Calculated properties

Crystal; Space group; Case; Functional; Remark; Result
polar orthorhombic (Pca21) ZrO₂ with Zn on 6.25% of the cation sites and W on 6.25% of the cation sites; -; σ = 0, Zr₂₈Zn₂W₂O₆₄ SQS (one configuration), monodomain, direction 1 = longest axis, direction 3 = +P defined from the fluorite structure; r2SCAN+rVV10; not checked against measurements; "elastic tensor component C44 79 GPa; elastic tensor component C55 77 GPa; elastic tensor component C66 104 GPa"
amorphous In-Ga-Zn oxide (In:Ga:Zn = 1:3:6); -; O atom (bonded to 1 Ga and 2 Zn at 1.86 to 1.89 Å), defect-free, quenched sample 8; r²SCAN; "such values missed their lab check; a learned potential made the glass"; "¹⁷O quadrupole coupling constant (C_Q) 4.89 MHz; ηQ 0.15"
an O vacancy with added S near the interface of amorphous HfO2 on amorphous In2O3; -; 1.0 Å into the amorphous HfO2 from interface 1; TASK; "one site in one model; a metastable level in HSE06; its depth differs with its charge; the same calculation in HSE06 missed its lab check"; E(+4/+3) − EV, with EV of amorphous In₂O₃ 0.74 eV
short-circuited Mo(110)/ZrO₂(001)/Mo(110) capacitor with a polar Pca2_1 film; -; 8 cation planes thick, bcc Mo strained to fit the film, abrupt single-domain model, polarization counted from cubic fluorite, with 1/2 H added for each outermost cation at its top interface; LDA on r2SCAN+rVV10 geometries; "not checked against measurements; such voltages were far off in lab checks, mostly with the wrong sign"; Vbi at D = 0 (top electron barrier minus bottom) 0.03 V
cubic diamond (C); -; substitutional molybdenum impurity (MoC), charge +1, spin 1/2, about C2v symmetry, nucleus: C with 3 C at 1.50 to 1.52 Å and 1 Mo at 1.85 Å, 1.85 Å from the atom with the most spin, mean of 2 alike; r2SCAN on HSE06 geometries; -; Voronoi spin population of the atom 0.017 electrons
hydroxylated α-cristobalite SiO₂(101) (single silanols, 4.9 OH/nm²); -; "reaction O-SiH2(NEt2)* + H2O → O-SiH(NEt2)(OH)* + H2 (co-reactant's ligand exchange; following O-H* + SiH2(NEt2)2 → O-SiH2(NEt2)* + HNEt2; the grafted Si is bonded to one O of the surface), cell area 1.63 nm²"; rev-vdW-DF2//r2SCAN+rVV10; "r2SCAN+rVV10 missed its lab check on barriers; a higher saddle may lie on the way"; "activation energy from the adsorbed state 1.47 eV; TS energy relative to isolated reactants 0.79 eV; activation barrier for the reverse reaction, starting from the adsorbed products 1.27 eV"
InN:S (P6₃mc) with [S] = 4.5×10²⁰ cm⁻³ (1.39% of N sites); -; periodic dopants in charge state q = 0, undoped lattice parameters from r2SCAN, w/o SOC; LAK on r2SCAN geometries; the same calculation in HSE06 missed its lab check; "Burstein–Moss shift ΔEBM (undoped host, rigid bands, same electron concentration) 1.280 eV; optical mass for the same number of electrons added to the frozen bands of the undoped host 0.325 m_0; unscreened Drude plasma frequency of the pure host with equivalent rigid-band electron doping 1.37 eV"
OH-terminated α-Al₂O₃(0001) with 15.3 bridging OH nm⁻²; -; "band of the antisymmetric Si-C stretch of CH3 bonded to Si (mixed with the rock of CH3 bonded to Si; one mode per cell) at the reacting site after the step O-H* + SiMe2(NMe2)2 → O-SiMe2(NMe2)* + HNMe2, 1.4 nm² surface cell"; GGA-PBEsol; the product may have lower forms; average length of the stretching bonds 1.877 angstrom
gaseous Ir(SiCl3)Cl2; -; -; ωB97M-V//ωB97X-D3(BJ); strong spin-orbit coupling is left out; ES − ET 13.7 kJ/mol
8-formula-unit perovskite CaTiO₃ cell containing 1 In and 1 Nb in place of Ti atoms; -; lowest-energy config. found, stress = 0, SG P1, pseudocubic a ≤ b ≤ c; GGA-PBEsol; "not checked against measurements; includes local shifts around the defects"; "average polar displacement of Ti along a 0.023 angstrom; mean polar off-centring of titanium along the b axis 0.052 angstrom; average polar displacement of Ti along c 0.075 angstrom"
wurtzite-structure AlN containing 16.7 at.% magnesium and 16.7 at.% zirconium relative to total cations; -; (0001) film, +2% biaxial strain, one Al₃₂Mg₈Zr₈N₄₈ SQS, lowest-barrier unconstrained switching path found, 48 f.u.; HSE06 on r2SCAN+rVV10 geometries; not checked against measurements; energy barrier to polarisation reversal, ΔEb 50.9 meV per formula unit
interstitial H near the SiO₂ interfaces with the +c and −c polar faces of 4H-SiC (interface model 3); -; a-SiO₂ on 4H-SiC(0001), Si face, interface 1, 3.1 Å into the SiO₂, neighbours 1 O at q = +1, 1 Si at q = -1; TASK; "one site in one model; a metastable level in HSE06; its rebonding leaves an atom further out short of a bond; the defect moves or rebonds away from this site; its depth differs with its charge; the same calculation in HSE06 missed its lab check"; Et − Ev (+1/0), 4H-SiC 1.11 eV
hexagonal Ti₂AlN; P6₃/mmc; titanium-site niobium (NbTi); r²SCAN; -; "partial charge on niobium from Bader analysis 0.75 e; Nb site moment, m(Nb) 0 Bohr magnetons; Ω_rel 2.0 Å^3; closest Nb-N contact 2.16 angstrom; closest Nb-Al contact 2.80 angstrom"
In-for-W substitution in amorphous WSi₂; -; mean across local environments, one per site; PBEsol on r2SCAN geometries; "not checked against measurements; a learned potential made the glass; some hops differ from the host atom's; only 2 sites gave a value; sites were chosen for an easy hop of the host's atom"; attractive interaction energy with a neighbouring W vacancy (negative if repulsive) 0.42 eV
(111)-oriented silicon with hydrogen surface termination outside the reaction site; -; "band of the rock of SiH2 bonded to Cl and Si (mixed with the motion of the slab's own bonds; one mode per cell) at the reacting site after the step SiH2Cl2(g) → SiH2Cl* + Cl* (at two neighbouring top atoms (bare Si and bare Si)), 1.2 nm² surface cell"; GGA-PBEsol; "not checked against measurements; the product may have lower forms"; infrared intensity per cell for polarization perpendicular to the surface 0.0 km/mol
galena (PbS); -; sulfur-site arsenic (AsS); r2SCAN+rVV10 with HSE06 band edges; this method missed its lab check; "max. stable charge state q 0.00 e; lower end of the stable charge-state range -1 e"
Ir(111) surface with a 1/4 ML (2×2) oxygen overlayer in fcc hollow sites; -; "F atom (bonded to Ti; one of 2 alike) of intact adsorbed TiF4, adsorbed at an areal density of 0.98/nm²"; PBEsol ΔSCF on r2SCAN+rVV10 geometries; "not checked against measurements; partly dissociated, with a bond stretched by over 18%; a bond of the surface opens"; F 1s binding energy shift relative to F bonded to Ti in gas-phase TiF₄ (work function of the adsorbate-free surface added) -3.99 eV
ZnTe; F-43m; P on Te's site next to interstitial H, in its lowest form at each charge; DD-r2SCAN; "the pair may not be bound; not checked against measurements"; "lowest principal value of the defect elastic dipole, q = -2, Fermi energy at the valence-band maximum (expansion positive) -5.1 eV; elastic dipole tensor, middle principal component, q = -2, EF at VBM, positive if the defect expands the lattice -3.9 eV; P_max(q = -2, EF = E_VBM), largest eigenvalue of the elastic dipole tensor (positive = expansion) -3.1 eV"
zircon (ZrSiO₄); -; oxygen-site fluorine (FO), charge 0, spin 1/2, about Cs symmetry, nucleus: Si with 4 O at 1.63 to 1.64 Å, 3.65 Å from the atom with the most spin; HSE06; this charge is never the stable one; "Voronoi spin population of the atom 0.002 electrons; s-projected spin magnetization within the atom's PAW sphere 0.001 electrons; p contribution to the site's PAW-sphere spin magnetisation 0.001 electrons; d-projected spin magnetization within the atom's PAW sphere 0.001 electrons"
threefold-coordinated Si atom with one dangling bond and three Si neighbours, near the interface between HfO₂ and Si(001); -; 0.6 Å into the Si from interface 1, the upper (001) face of Si against HfO2, total charge 0, reaction: Si-H + H′2 → Si-H′ + HH′; RPBE; "one path at one site in one model; an end point may not be fully relaxed; more than one step, with one saddle converged; the same calculation in HSE06 missed its lab check"; "energy barrier from the initial state to the transition state 2.05 eV; reverse energy barrier 2.01 eV"
Rh(acac)2* + H* → Rh(acac)* + Hacac* on Rh(100); -; Hacac: acetylacetone (enol), acac: acetylacetonate; optB88-vdW//rev-vdW-DF2; this method puts whole depositions too far uphill; reaction energy for separately adsorbed reactants and products -0.09 eV
reaction Ti(C₆H₆)₂* → Ti(C₆H₆)* + C₆H₆* on Si-terminated C54-TiSi₂(111) precovered with 3.9 N(CH₃)₂ per nm²; -; supercell area of 1.82 nm²; harmonic transition-state theory on r2SCAN+rVV10//rev-vdW-DF2; "the same calculation in rev-vdW-DF2 missed its lab check on clean surfaces' barriers; the barrier may be too high, as the path starts above the reactants' lowest state; the layer rearranges into a higher form than its reference, and a lower one may exist; the search may have missed a lower arrangement of the layer; DFT didn't follow the whole path; may be too fast, as any rise to the separated fragments isn't counted"; "decadic logarithm of the forward rate coefficient in s⁻¹ at 200 °C -10.9; decadic logarithm of the forward rate coefficient in s⁻¹ at 300 °C -7.0; decadic logarithm of the forward rate coefficient in s⁻¹ at 400 °C -4.4; log10(reaction probability per collision from the gas) at 300 °C, site blocking by the layer ignored -18.9"
amorphous Ga2O3; -; "O atom (bonded to 3 Ga; 2.92 Å from the defect) at interstitial H (charge -1; as a hydroxyl; nearest metals Ga at 2.4 Å, Ga at 2.6 Å, Ga at 2.8 Å, Ga at 2.8 Å and Ga at 2.9 Å)"; HSE06 on r2SCAN geometries; "such values missed their lab check; a learned potential made the glass; metals trap two of the electrons"; ¹⁷O quadrupole coupling constant (C_Q) 5.10 MHz
hexagonal La₂O₃; -; lanthanum-site vanadium, M_tot = 2 μ_B at q = 0, M_tot = 3 μ_B at q = -1; HISS; "one vibration describes it poorly; the host also self-traps holes; from an extrapolated curve; such barriers missed their lab check, and real ones can be far lower"; Marcus barrier height for hole trapping at the defect with charge -1 0.79 eV
indium gallium oxide (amorphous, 1 In per 1 Ga); -; "In atom (with a share of the trapped electrons; neighbours O at 2.03, 2.11 and 2.27 Å; nearest metal In at 2.73 Å; 4.74 Å from the defect) at interstitial H (charge -1; as a hydroxyl; nearest metals Ga at 2.4 Å, Ga at 2.6 Å, Ga at 2.6 Å, In at 2.7 Å and In at 3.4 Å)"; HSE06 on r2SCAN geometries; "such values missed their lab check, which had only other elements; a learned potential made the glass; metals trap two of the electrons, and in HSE06 such forms are almost never as stable as charge +1"; "C_Q(¹¹⁵In) 344 MHz; ηQ 0.62"
amorphous-phase HfF₄; -; ligand transfer F* + SiCl2(CH3)2 → Cl* + SiFCl(CH3)2, which hands Cl to a top Hf atom (originally bonded to 6 F), 1.39 nm² supercell; rev-vdW-DF2//r2SCAN+rVV10; "not checked against measurements; one site of one small amorphous model"; "energy of the lowest-energy bound state located relative to the separated reactants -1.06 eV; ΔE_reaction, most strongly bound state found to noninteracting products 0.85 eV"
MoP; P-6m2; N trapped at a vacancy of P, N next to 6 Mo; r²SCAN; -; "partial charge on nitrogen from Bader analysis -1.31 e; N Bader volume 11.2 Å^3"
*Ti(CH₃)Cl₃ + *SiI₃ → *Ti(CH₃)Cl₂ + *SiClI₃ on the mixed Si/Ti-terminated Ti₅Si₃(0001) surface; -; -; optB88-vdW//rev-vdW-DF2; "this method puts whole depositions too far uphill; the program warned about an electronic state; an adsorbed state has a lower form, perhaps behind a barrier; a pose with a barely broken bond is lower"; reaction energy for separately adsorbed reactants and products 1.52 eV
Si₀.₅Ge₀.₅(100)(2×1) surface with one chlorine atom bonded to each end of every dimer; -; "O atom (bonded to O, and to Si of the surface; O-O 1.51 Å, O-surface Si 1.66 Å) of intact adsorbed O2, adsorbed at an areal density of 0.82/nm²"; r2SCAN ΔSCF on r2SCAN+rVV10 geometries; "not checked against measurements; one random arrangement of the alloy; at best metastable, as a reacted form is lower; a bond of the surface opens"; O 1s CLS in the initial-state approximation, relative to O bonded to 2 H in an isolated H₂O molecule 2.98 eV
amorphous InGaZnO₄ surface with 6.9 OH groups per nm²; -; "band of the Al-O stretch of OH bonded to Al and In (mixed with the Al-O stretch of O bonded to Al and two Zn; one mode per cell) at the reacting site after the step O-H* + O-AlCl2* → (O)2AlCl* + HCl (earlier: AlCl3 monomer binds at O-H and loses Cl as HCl), 1.2 nm² surface cell"; GGA-PBEsol; "one small patch, and a learned potential made the glass; other bonds also changed, which the equation doesn't show; the product may have lower forms"; average length of the stretching bonds 1.775 angstrom
first intermediate in the aqueous cleavage of the Si-Si bond of SiF₃-SiH₂F (a cluster model of silicon) by F⁻; -; "3 further explicit waters, etchant at 1 mol/L, associative path; at this point: adduct"; B3LYP-D4/C-PCM; -; internuclear distance of the scissile Si–Si bond to the leaving group 2.337 angstrom
conversion of adsorbed Mo((CH₃)₃CN)2(N(CH₃)₂)2 into Mo((CH₃)₃CN)2(CH₃NCH₂)(N(CH₃)₂) and an H atom, both adsorbed, on molybdenum (110) precovered by 24.0 B atoms per square nanometre; -; supercell area of 1.75 nm²; harmonic transition-state theory on optB88-vdW//rev-vdW-DF2; "the same calculation in rev-vdW-DF2 missed its lab check on clean surfaces' barriers; the search may have missed a lower arrangement of the layer; the products may have a lower form, or attract"; log10(k_rev/s⁻¹) at 300 °C, per site at unit coverages 6.0